- ZnCoO2 (No. 160): r2SCAN+U atomic volume 11.9 A^3/atom
- Mn2IrPt (No. 123): r2SCAN maximum local moment m_max 3.79 Bohr magnetons, Js 0.00 T, abs(P(EF)) 0.00 %, E(lowest non-FM order) − E(FM) -117 meV per magnetic atom
- La2ZnRhSe6 (P1), no spin: r2SCAN+rVV10 atomic volume 24.1 A^3/atom
- Bi2SbSe5 (No. 12): r2SCAN+rVV10 calculated bandgap 0.59 eV
- ZrTa2C2 (R3m): r2SCAN crystal density 11.67 g/cm^3, energy relative to the most stable decomposition products 87 meV/atom, E_coh 8.10 eV per atom, DOS at EF 0.27 per eV per atom
- SrCuO (P4/nmm): r2SCAN net magnetic moment μ 0.00 Bohr magnetons per atom
- LaIBr2 (No. 11): r2SCAN+rVV10 atomic volume 33.3 A^3/atom
- Nb2V4InSn (013) (No. 38): r2SCAN specific surface energy 1.83 J/m2
- Sc4MoN4 (No. 63): r2SCAN net magnetic moment μ 0.00 Bohr magnetons per atom
- Fe2TcO5 (No. 165): r2SCAN+U calculated bandgap 0.55 eV
- Th2N2Te (001) (No. 139): r2SCAN+rVV10 specific surface energy 0.92 J/m2
- AgFeGeO4 (No. 82): r2SCAN+U G 19 GPa, elastic modulus 52 GPa
- YIrB (P21/c): r2SCAN formation energy from the elements -0.85 eV per atom
- AlTiSe3 (No. 11): r2SCAN+U+rVV10 formation energy from the elements -1.12 eV per atom
- Mo4Fe3Si5 (No. 38): r2SCAN net magnetic moment μ 0.00 Bohr magnetons per atom
- Mn3SiB (11-24) (No. 187): r2SCAN specific surface energy 1.84 J/m2
- Na3LaOs2Si2O12 (No. 201): r2SCAN energy of the FM state above the lowest magnetic order (collinear or noncollinear) 102 meV per magnetic atom
- Al(AsF6)F2 (C2/m): diffusion Monte Carlo on cohesion (with LDA's fixed nodes, against r2SCAN) DMC correction to E_coh -0.02 eV per atom
- ScGe3N5 (No. 156): r2SCAN formation energy from the elements -0.45 eV per atom
- Ga4Si (No. 156): r2SCAN atomic volume 21.6 A^3/atom
- chalcopyrite CdSiP2: G0W0 from HSE06 min. Eg^dir (G0W0, HSE06 start) 2.33 eV, excess of the smallest direct quasiparticle bandgap over the fundamental one in one-shot GW from HSE06 0.00 eV [experiment: smallest direct gap = 2.75 eV (chalcopyrite, 300 K, electroreflectance)]
- PdTiS2 (No. 62): r2SCAN+rVV10 crystal density 5.75 g/cm^3, energy relative to the most stable decomposition products 98 meV/atom, E_coh 4.96 eV per atom, DOS at EF 0.23 per eV per atom
- Ta5Si6 (No. 127): the learned potential PET-MAD, at its own relaxed structure and not DFT's volume V after geometry optimisation with a machine-learned force field 14.98 A^3/atom, formation energy from a machine learning potential at its own optimized geometries -0.360 eV per atom, ΔE_MLIP vs. competing phases (all phases MLIP-relaxed) 186 meV/atom
- ScMoSbO6 (P21): r2SCAN+rVV10 crystal density 5.76 g/cm^3, energy relative to the most stable decomposition products 2 meV/atom, E_coh 5.81 eV per atom, DOS at EF 0.05 per eV per atom